DFT results

According to PBEsol, orthorhombic LaRe$_{2}$Si$_{2}$ (space group Imma) has a rise of pressure for each kelvin at fixed volume and 300 K by PBEsol of 2.71 MPa/K and an absolute value of the mean linear thermal expansion at 300 K by PBEsol of 6.1 10⁻⁶/K.
At the PBEsol level, rhombohedral ordered Zr$_{0.5}$Ti$_{0.5}$N (space group R$\bar{3}$m) shows a rise of pressure for each kelvin at fixed volume and 300 K by PBEsol of 5.79 MPa/K.
At the PBEsol level, CaCdGe (space group P-62m) shows a rise of pressure for each kelvin at fixed volume and 300 K by PBEsol of 3.02 MPa/K.
At the PBEsol level, AgZn (space group Pnma) shows a rise of pressure for each kelvin at fixed volume and 300 K by PBEsol of 6.77 MPa/K.
According to PBEsol, tetragonal B$_{2}$C$_{2}$Pr (space group P4/mbm) has a rise of pressure for each kelvin at fixed volume and 300 K by PBEsol of 2.58 MPa/K and an absolute value of the mean linear thermal expansion at 300 K by PBEsol of 5.6 10⁻⁶/K.
According to PBEsol, fluorite-type H$_{2}$Tb has a rise of pressure for each kelvin at fixed volume and 300 K by PBEsol of 1.64 MPa/K and an absolute value of the mean linear thermal expansion at 300 K by PBEsol of 6.7 10⁻⁶/K.
According to PBEsol, tetragonal BBeNb (space group I4$_{1}$md) has a rise of pressure for each kelvin at fixed volume and 300 K by PBEsol of 3.75 MPa/K.
At the PBEsol level, tetragonal AcAlCaO$_{4}$ (space group I4mm) shows a rise of pressure for each kelvin at fixed volume and 300 K by PBEsol of 4.79 MPa/K.
According to PBEsol, CaBe2Ge2-type Ir$_{2}$PrSi$_{2}$ has a rise of pressure for each kelvin at fixed volume and 300 K by PBEsol of 3.81 MPa/K and an absolute value of the mean linear thermal expansion at 300 K by PBEsol of 6.9 10⁻⁶/K.
At the PBEsol level, tetragonal Li$_{2}$Tl$_{5}$Tm (space group P4/mmm) shows a rise of pressure for each kelvin at fixed volume and 300 K by PBEsol of 3.52 MPa/K and an adiabatic warming under pressure at 300 K by PBEsol of 14.4 K/GPa.
At the PBEsol level, tetragonal AlGe$_{3}$Si$_{6}$ (space group I$\bar{4}$m2) shows a rise of pressure for each kelvin at fixed volume and 300 K by PBEsol of 0.59 MPa/K.
According to PBEsol, rhombohedral Rh$_{2}$Te$_{3}$ (space group R$\bar{3}$) has a rise of pressure for each kelvin at fixed volume and 300 K by PBEsol of 1.52 MPa/K and an absolute value of the mean linear thermal expansion at 300 K by PBEsol of 6.5 10⁻⁶/K.